With PBEsol, we obtain for orthorhombic WVC2 (Amm2, No. 38) a formation energy of -0.20 eV/atom.
With LDA, we obtain for AgCuIn2S2Te2 (C2) (remark: doubtful: it includes the strain energy of another functional's geometry) a formation energy of -0.32 eV/atom.
With PBEsol, we obtain for Pb2GaNbO6 (P4/mmm) an elastic Debye temperature of 459.5 K.
Calculations on tetragonal tantalum arsenide (I41md, No. 109) with LDA yield a volume of 16.6 Å³/atom.
With PBEsol, we obtain for rhombohedral MnCaSe2 (R-3m, No. 166) (remark: not the ground state) a density of 4.761 g/cm³, a mean distance to the nearest neighbour of 2.760 Å, a lattice constant a of 3.980 Å, a lattice constant c of 19.30 Å and a mean distance from the Ca site to its 12 nearest neighbours of 3.428 Å.
Calculations on B3 beryllium sulphide (-1% (110) biaxial strain) with PBEsol (remark: without LO-TO splitting) yield a highest zone-center phonon frequency of 596 cm-1.
With PBEsol, we obtain for monoclinic ordered InP0.5Sb0.5 (C2/m, No. 12) a lattice constant a of 6.814 Å, a lattice constant b of 3.945 Å, a lattice constant c of 7.438 Å, a density of 6.673 g/cm³, a mean distance to the nearest neighbour of 2.808 Å and a mean distance from Sb to its 6 nearest neighbours of 3.048 Å.
Calculations on orthorhombic Ti3Ge4Si2 (C222, No. 21) with PET-MAD-S 1.6 (machine-learned potential) yield a volume of 15.1 Å³/atom.
Calculations on tetragonal Rb2PdF5 (P4/mmm, No. 123) (under an applied pressure of 2.5 GPa) with PBEsol yield a lowest optical phonon at the zone centre (negative if imaginary) of 66.88 cm⁻¹.
With rigid-ion Morse (force field), we obtain for cubic Ca2TiGeO6 (Fm-3m, No. 225) a lowest optical phonon at the zone centre (negative if imaginary) of -143.7 cm⁻¹.
Calculations on orthorhombic Ag2GeSeTe2 (Cmc21, No. 36) with r2SCAN+D3(BJ) yield a theoretical band gap of 0.20 eV.
Calculations on tetragonal AlB2N2P (I-4m2, No. 119) with mBJ yield a theoretical smallest direct gap of 2.274 eV.
Calculations on rhombohedral Bi2S2Se (R-3m, No. 166) (+1.6% uniaxial deformation along [1-100]) with CAM-B3LYP yield a theoretical smallest direct gap of 4.153 eV.
Calculations on orthorhombic HgBe3S2Se2 (Pmm2, No. 25) with PBE0 yield a theoretical band gap of 3.17 eV.
With r2SCAN, we obtain for orthorhombic Ag2CdTiS2Se2 (Fmm2, No. 42) a formation energy of -0.74 eV/atom.
Calculations on hexagonal YNiGa (P-6m2, No. 187) with HSE06 (remark: doubtful: it includes the strain energy of another functional's geometry) yield a formation energy of -0.63 eV/atom.
With PET-OMat-S (machine-learned potential), we obtain for NaPbSb (P4/nmm) a lowest optical phonon at the zone centre (negative if imaginary) of 35.66 cm⁻¹.
Calculations on CuHg2GaTeSe2S (P1) with vdW-DF-cx (remark: doubtful: it includes the strain energy of another functional's geometry) yield an energy of mixing from CuHg2GaTe3S and CuHg2GaSe3S in the Cm structure of 7.226 meV/atom.
With r2SCAN, we obtain for RhNiSi4 (R-3m) a phonon-limited resistivity at 300 K of 13.5 μΩ cm.
With PBEsol, we obtain for cubic HfWGa4 (F-43m, No. 216) (remark: without LO-TO splitting) a highest zone-center phonon frequency of 341 cm-1.
Calculations on rhombohedral K2NaYI6 (R3, No. 146) with r2SCAN yield a volume of 43.8 Å³/atom.
Calculations on monoclinic MgHgZn2Te4 (Cm, No. 8) with GW (G0W0@r2SCAN) yield a theoretical band gap of 1.62 eV.
Calculations on rhombohedral ordered Ge0.5Si3.5C (R3m, No. 160) (-1% (0001) biaxial strain) with PET-MAD-S 1.6 (machine-learned potential) yield an energy relative to the unstrained cell of 2.115 meV/atom and a mean in-plane stress, positive in tension of -2.068 GPa.
With PBEsol, we obtain for orthorhombic Rb2AuCl (Cmcm, No. 63) (+2.4% uniaxial deformation along [010]) an energy relative to the unstrained cell of 1.323 meV/atom and a uniaxial stress, positive in tension of 0.478 GPa.
Calculations on orthorhombic MgPtPdGa (Pmmm, No. 47) with PBEsol+DMFT yield a largest lasting moment of a d shell in the paramagnet of 0.023 μB, a largest instantaneous moment of a d shell of 0.648 μB and a mass enhancement of the quasiparticles of 1.008.
Calculations on Ta4MoW5 (P4/mmm) with PET-OMAD-S (machine-learned potential) yield an elastic constant C44 of 72.39 GPa, a Poisson's ratio (Hill average) of 0.361, a longitudinal speed of sound in a polycrystal of 4.387 km/s, a transverse speed of sound in a polycrystal of 2.046 km/s and an elastic Debye temperature of 270.4 K.
With PBEsol, we obtain for tetragonal Ca2La2Ru (P4/mmm, No. 123) an elastic constant C33 of 57.88 GPa, an elastic constant C44 of 13.52 GPa, a Drude plasma energy (mean over directions) of 2.762 eV, a Drude plasma energy (in the basal plane) of 2.869 eV, a resistivity times mean free path, ρλ (mean over directions) of 25.57 10⁻¹⁶ Ω m² and a resistivity times mean free path, ρλ (in the basal plane) of 23.88 10⁻¹⁶ Ω m².
Calculations on orthorhombic YZn3Cu2 (Cmmm, No. 65) with HSE06 yield a formation energy of -0.29 eV/atom.
Calculations on monoclinic Ir2As2TeSe (P21, No. 4) with PBEsol yield a mean electronic relative permittivity of 18.53 and a long-wavelength refractive index (mean over directions) of 4.304.
With HSEsol, we obtain for Ag2TlPO4 (I-42m) a volume of 14.5 Å³/atom.
With r2SCAN, we obtain for tetragonal Cs2PbCl2At2 (I4/mmm, No. 139) (-1% uniaxial deformation along [110]) a volume of 45.5 Å³/atom.
Calculations on trigonal AgNi2InSb (P3m1, No. 156) (in the CoNi2InSb lattice) with PBEsol yield a density of states within about 0.2 eV of the Fermi level of 0.332 states/eV per atom, a Drude plasma energy (mean over directions) of 5.341 eV, a Drude plasma energy (in the basal plane) of 6.014 eV, a Drude plasma energy (along c) of 3.640 eV, a resistivity times mean free path, ρλ (mean over directions) of 12.60 10⁻¹⁶ Ω m² and a resistivity times mean free path, ρλ (in the basal plane) of 10.39 10⁻¹⁶ Ω m².